Computed values

At the GGA-PBEsol level, tetragonal CuIn₄Pd₅ (110) (P4/mmm) (film thickness 6.8 Å) (remark: doubtful) shows a D(E) averaged from about 0.2 eV below to about 0.2 eV above EF of 0.437 states/eV per atom.
At the r²SCAN level, rhombohedral AuFePt₂ (112̄0) (R3̄m) (film thickness 8.3 Å) shows a D(E) averaged from about 0.2 eV below to about 0.2 eV above EF of 0.597 states/eV per atom, a spin polarisation near the Fermi level of -53.72 % and a highest spin moment of any atom of 3.380 μB.
At the r²SCAN level, a (110) slab of Ni₂W (around 11 Å thick, {111} surface in the parent cubic setting, substitutional Pd on the outermost Ni sites) shows a D(E) averaged from about 0.2 eV below to about 0.2 eV above EF of 0.674 states/eV per atom.
At the mBEEF level, a (100) slab of Fe₄Ni₅ (approx. thickness: 11 Å, orientation: {110} (parent cubic basis)) shows a D(E) averaged from about 0.2 eV below to about 0.2 eV above EF of 0.755 states/eV per atom, a spin polarisation near the Fermi level of -66.07 % and a highest spin moment of any atom of 3.066 μB.
At the r²SCAN level, tetragonal Ga₄Rh (110) (P4̄2₁c) (film thickness 10.5 Å) shows a D(E) averaged from about 0.2 eV below to about 0.2 eV above EF of 0.273 states/eV per atom.
According to PBEsol+SOC, cubic Ni₃Rh (Pm3̄m) has a D(E) averaged from about 0.2 eV below to about 0.2 eV above EF of 1.740 states/eV per atom, a highest spin moment of any atom of 0.629 μB and a max. abs. orbital moment on a single atom of 0.048 μB.
According to LDA, cubic HfScZn₂ (110) (Fm3̄m) (film thickness 4.6 Å) has a D(E) averaged from about 0.2 eV below to about 0.2 eV above EF of 1.540 states/eV per atom.
At the GGA-PBEsol level, the (100) surface of Hf4NbC5 (I4/m) (7.2 Å film) shows a D(E) averaged from about 0.2 eV below to about 0.2 eV above EF of 0.283 states/eV per atom.
At the GGA-PBEsol level, MgHf3N (Cmcm) shows a D(E) averaged from about 0.2 eV below to about 0.2 eV above EF of 0.554 states/eV per atom, a Voigt–Reuss–Hill shear modulus of 74.15 GPa, a modulus of elasticity (Hill average) of 184.6 GPa, a Poisson's ratio νH in the Hill approximation of 0.245, a polycrystalline P-wave velocity of 4.480 km/s and a polycrystalline shear wave velocity of 2.604 km/s.
According to AM05, tetragonal LaSiZr (P4/nmm) has a D(E) averaged from about 0.2 eV below to about 0.2 eV above EF of 1.316 states/eV per atom.
According to WC, tetragonal CaCo₂Sn₂ (101) (I4/mmm) (film thickness 11.7 Å) has a D(E) averaged from about 0.2 eV below to about 0.2 eV above EF of 0.908 states/eV per atom.
According to optB88-vdW, hexagonal AuIr₂Mg₃Y₃ (101̄0) (P6̄2m) (film thickness 19.1 Å) has a D(E) averaged from about 0.2 eV below to about 0.2 eV above EF of 0.606 states/eV per atom.
At the HSE06 level, α-Bi₂Rh (010) (film thickness 3.4 Å) shows a D(E) averaged from about 0.2 eV below to about 0.2 eV above EF of 0.631 states/eV per atom.
According to r2SCAN+SOC, the (010) surface of BaSbAs (P21/m) (8.5 Å film) (remark: doubtful) has a D(E) averaged from about 0.2 eV below to about 0.2 eV above EF of 0.428 states/eV per atom.
According to GGA-PBEsol, tetragonal LaNiRhSi₂ (100) (I4̄m2) (film thickness 8.1 Å) has a D(E) averaged from about 0.2 eV below to about 0.2 eV above EF of 0.528 states/eV per atom.
According to GGA-PBEsol, D022 Ni₃Ta (I4/mmm) has a D(E) averaged from about 0.2 eV below to about 0.2 eV above EF of 0.374 states/eV per atom and an average band velocity magnitude at EF of 4.381 10⁵ m/s.
At the GGA-PBEsol level, a (100) film of Hf3Al2 (about 11 Å thick, with Ga for the outermost Al) shows a D(E) averaged from about 0.2 eV below to about 0.2 eV above EF of 1.092 states/eV per atom.
According to r²SCAN, tetragonal Fe₃Pt (I4/mmm) has a D(E) averaged from about 0.2 eV below to about 0.2 eV above EF of 0.741 states/eV per atom, a spin polarisation near the Fermi level of -63.12 % and a highest spin moment of any atom of 3.159 μB. When Fe3Pt (ordered fcc, Pm-3m) is measured, the ordered moment is 2.7 μB (for Fe).
According to HSE06, the (110) surface of CaZr4Zn5 (P4/mmm) (4.7 Å film) has a D(E) averaged from about 0.2 eV below to about 0.2 eV above EF of 0.730 states/eV per atom.
At the r²SCAN level, hexagonal CrNbSi (P6̄2m) shows a D(E) averaged from about 0.2 eV below to about 0.2 eV above EF of 0.519 states/eV per atom.
At the HSE06 level, monoclinic Cu₆MnPt₂ (C2/m) (remark: not the ground state) shows a D(E) averaged from about 0.2 eV below to about 0.2 eV above EF of 0.249 states/eV per atom, a spin polarisation near the Fermi level of -5.16 % and a highest spin moment of any atom of 4.264 μB.
At the GGA-PBEsol level, tetragonal AgAuHfZr (P4mm) shows a D(E) averaged from about 0.2 eV below to about 0.2 eV above EF of 0.515 states/eV per atom, an average band velocity magnitude at EF of 4.778 10⁵ m/s, a Voigt–Reuss–Hill shear modulus of 61.18 GPa, a modulus of elasticity (Hill average) of 160.0 GPa, an elastic stiffness coefficient c11 of 185.5 GPa and an elastic stiffness coefficient c12 of 117.8 GPa.
At the HSE06 level, MgNiSi (P4/nmm) shows a D(E) averaged from about 0.2 eV below to about 0.2 eV above EF of 0.391 states/eV per atom.
At the GGA-PBEsol level, tetragonal RuTa₅ (110) (P4/mmm) (film thickness 4.5 Å) shows a D(E) averaged from about 0.2 eV below to about 0.2 eV above EF of 1.286 states/eV per atom.